According to r2SCAN with spin–orbit coupling, mobile holes (h⁺) in K<sub>2</sub>PtC<sub>2</sub> in P-3m1, No. 164 (remark: The undoped crystal's own electrons and holes change the coefficient by 10 μV/K or more up to 10¹⁸ per cm³ at 600 K and up to 10¹⁹ at 900 K, and the second set's often at heavier doping and lower temperature too. Those values hang on the gap, and on giving electrons and holes the same relaxation time. r2SCAN usually makes a gap too narrow. HSE06 gives these bands a gap of 1.32 eV) has a Seebeck coefficient at 900 K (doping 1e+18 per cm³) of 70 μV/K, a Seebeck coefficient at 900 K (doping 1e+19 per cm³) of 473 μV/K, a Seebeck coefficient at 900 K (doping 1e+20 per cm³) of 347 μV/K and a Seebeck coefficient at 900 K (doping 1e+21 per cm³) of 143 μV/K.

At the HSE06 with spin–orbit coupling level, mobile holes (h⁺) in Sn<sub>4</sub>TeSe<sub>2</sub>S in P2/m, No. 10 shows a Seebeck coefficient at 900 K (doping 1e+18 per cm³) of 1 μV/K, a Seebeck coefficient at 900 K (doping 1e+19 per cm³) of 10 μV/K, a Seebeck coefficient at 900 K (doping 1e+20 per cm³) of 97 μV/K and a Seebeck coefficient at 900 K (doping 1e+21 per cm³) of 97 μV/K.